First-principles data

low quartz (silica), Mg_Si-H_i complex, net spin 1 μB at charge +2 and 0 μB at charge +1 | HISS (remark: it has rearranged away from the named sites; the same atoms are lower as another defect; such values missed their lab check) | relaxation energy (charge +2, from the geometry of charge +1) 1.57 eV | Huang Rhys factor (charge +2, from the geometry of charge +1) 36 | effective phonon energy (charge +2, along the +2/+1 configuration coordinate) 37 meV | relaxation energy (charge +1, from the geometry of charge +2) 1.78 eV | Huang Rhys factor (charge +1, from the geometry of charge +2) 35 | effective phonon energy (charge +1, along the +2/+1 configuration coordinate) 45 meV